1. AlAgO<sub>2</sub> (space group I-42d), neutral native Ag interstitial (Ag<sub>i</sub>), 32-atom host supercell, chemical potentials taken from the elemental phases: BLYP+D3 (remark: doubtful: it includes the strain energy of another functional's geometry) formation enthalpy 3.8 eV
2. Ca<sub>2</sub>TeO<sub>5</sub> (space group C2/c), neutral Te-site vacancy (V<sub>Te</sub>), 32-atom host supercell, chemical potentials taken from the elemental phases: DFT (PBEsol) formation enthalpy 8.9 eV
3. Sc3N2 (space group P-3m1), neutral N vacancy, 35-atom cell, Sc-rich: PET-OMat-S (machine-learned potential) formation enthalpy 0.5 eV
4. Sr<sub>2</sub>RaS<sub>3</sub> (space group P-3m1), neutral S-site vacancy (V<sub>S</sub>) (next to 6 Sr), 24-atom host supercell, chemical potentials taken from the elemental phases: DFT-LDA formation enthalpy 5.0 eV
5. uranium palladium antimonide UPdSb2 (space group P4/nmm, tetragonal), neutral U-on-Pd antisite, 32-atom supercell, elemental reference states: PET-OMat-S (machine-learned potential) formation enthalpy 1.9 eV
6. Ca<sub>8</sub>Sr<sub>3</sub>Ba<sub>3</sub> (space group P-1), neutral Ca-site vacancy (V<sub>Ca</sub>) (next to 2 Ba, 6 Ca and 4 Sr), 28-atom host supercell, chemical potentials taken from the elemental phases: DFT (PBEsol) formation enthalpy 1.1 eV
7. Sn<sub>3</sub>Ge<sub>4</sub> (space group Cm), neutral antisite Ge on the Sn sublattice (Ge<sub>Sn</sub>) (site 1 of 6), Sn-rich limit, 42-atom supercell: MACE-MPA-0 (machine-learned potential) formation enthalpy -0.1 eV
8. CoCl<sub>3</sub>, neutral Co-site vacancy (V<sub>Co</sub>) in a sheet, Cl-rich limit, 32-atom supercell: SevenNet-0 (machine-learned potential) formation enthalpy 0.9 eV
9. TaTi3C4 (space group Cmmm), neutral Ta vacancy, 48-atom cell, from the pure elements: r2SCAN meta-GGA (remark: doubtful) formation enthalpy 7.9 eV
10. Ni<sub>4</sub>Fe<sub>3</sub>Mn (space group P2/m), neutral antisite Mn on the Ni sublattice (Mn<sub>Ni</sub>) (next to 8 Fe and 4 Ni), 32-atom host supercell, chemical potentials taken from the elemental phases: r2SCAN meta-GGA formation enthalpy 0.7 eV
11. In<sub>6</sub>PAs<sub>5</sub> (space group R3), neutral antisite As on the In sublattice (As<sub>In</sub>) (site 4 of 4), 48-atom host supercell, chemical potentials taken from the elemental phases: r2SCAN meta-GGA formation enthalpy 2.0 eV
12. MgHfO3 (space group R-3), neutral Mg-on-Hf antisite, 70-atom cell, from the pure elements: optB88-vdW (remark: doubtful: it includes the strain energy of another functional's geometry) formation enthalpy 7.4 eV
13. Au<sub>5</sub>Ta (space group P4/mmm), neutral Ta-site vacancy (V<sub>Ta</sub>), Au-rich limit, 24-atom supercell: HSE06 hybrid DFT (remark: doubtful: it includes the strain energy of another functional's geometry) formation enthalpy 1.4 eV
14. In5Te2SeS2 (space group C2/m), neutral S interstitial, 30-atom cell, from the pure elements: DFT (PBEsol) formation enthalpy 0.8 eV
15. ordered CdS<sub>0.25</sub>Se<sub>0.75</sub> (space group Amm2), neutral antisite S on the Se sublattice (S<sub>Se</sub>) (site 1 of 2), 32-atom host supercell, chemical potentials taken from the elemental phases: MACE-MPA-0 (machine-learned potential) formation enthalpy 0.0 eV
16. ordered Ge<sub>0.4</sub>Si<sub>0.6</sub>C (space group Imm2), neutral Si-site vacancy (V<sub>Si</sub>) (site 1 of 3), 50-atom host supercell, chemical potentials taken from the elemental phases: r2SCAN meta-GGA formation enthalpy 6.6 eV
17. Al<sub>3</sub>Ga<sub>3</sub>N<sub>4</sub>As<sub>2</sub> (space group P3m1), neutral Ga-site vacancy (V<sub>Ga</sub>) (next to 4 N), 36-atom host supercell, chemical potentials taken from the elemental phases: r2SCAN meta-GGA formation enthalpy 0.9 eV
18. Sn4Ge3Si5 (space group Pmm2), neutral Ge vacancy (site 2 of 3), 24-atom cell, from the pure elements: DFT (PBEsol) formation enthalpy 1.1 eV
19. ZnPd<sub>2</sub>Y<sub>3</sub> (space group P-3m1), neutral Y-site vacancy (V<sub>Y</sub>) (next to 7 Pd, 6 Y and 1 Zn), 36-atom host supercell, chemical potentials taken from the elemental phases: HSE06 hybrid DFT (remark: doubtful: it includes the strain energy of another functional's geometry) formation enthalpy 1.1 eV
20. AuLi<sub>2</sub>Ge (space group F-43m), neutral antisite Li on the Au sublattice (Li<sub>Au</sub>), 32-atom host supercell, chemical potentials taken from the elemental phases: r2SCAN+rVV10 (remark: doubtful: it includes the strain energy of another functional's geometry) formation enthalpy 0.7 eV
21. Al<sub>4</sub>Y<sub>3</sub>Ge<sub>2</sub> (space group P31m), neutral antisite Al on the Ge sublattice (Al<sub>Ge</sub>), 27-atom host supercell, chemical potentials taken from the elemental phases: r2SCAN+D3(BJ)-ATM formation enthalpy 0.9 eV
22. AgY<sub>4</sub>SeS<sub>2</sub> (space group P2/m), neutral antisite Ag on the Se sublattice (Ag<sub>Se</sub>), 32-atom host supercell, chemical potentials taken from the elemental phases: SOGGA11 (remark: doubtful: it includes the strain energy of another functional's geometry) formation enthalpy 3.6 eV
23. TiGeO<sub>4</sub> (space group Cm), neutral O-site vacancy (V<sub>O</sub>) (site 7 of 8), 36-atom host supercell, chemical potentials taken from the elemental phases: HSE06 hybrid DFT (remark: doubtful: it includes the strain energy of another functional's geometry) formation enthalpy 3.9 eV
24. ZrHfSe<sub>3</sub>Te (space group Pm), neutral Te-site vacancy (V<sub>Te</sub>) (next to 2 Hf and 1 Zr), 24-atom host supercell, chemical potentials taken from the elemental phases: DFT-LDA (remark: doubtful: it includes the strain energy of another functional's geometry) formation enthalpy 3.0 eV